First-principles data

When the (110) surface of inverse trirutile Cr2WO6 [P42/mnm] (on: anion) is calculated with r²SCAN+U, the ΔE_ads (CH₃, anion site) is 0.33 eV. We ran r²SCAN on the Ba₄Mn₃O₁₂Ti (011̄2) surface [R3̄m] (on: anion) and found that its ΔE_ads (CH₃, anion site) is 0.31 eV. When the MgO₅V₂ (0 1 0) surface [Cmcm] (on: anion) is calculated with r²SCAN+U, the ΔE_ads (CH₃, anion site) is 0.69 eV. We ran r²SCAN+U on the Ni₂O₉V₄ (0 1 0) surface [Cc] (on: anion) and found that its ΔE_ads (CH₃, anion site) is 0.30 eV. When the α-O₄Sr₂V (0 0 1) surface [I4/mmm] (on: anion) is calculated with r²SCAN+U, the ΔE_ads (CH₃, anion site) is 1.30 eV. We ran r²SCAN+U on the (010) surface of AgCuVO4 [Pnma] (on: anion) and found that its ΔE_ads (CH₃, anion site) is 0.17 eV.